1. InGaZnO<sub>4</sub> (amorphous, quench rate = 270 K/ps), O atom (bonded to 3 In at 2.05 to 2.10 Å), pristine structure from quench run 1: HSE06 on r²SCAN geometries (remark: such values missed their lab check; a learned potential made the glass) quadrupole coupling C_Q of ¹⁷O 4.42 MHz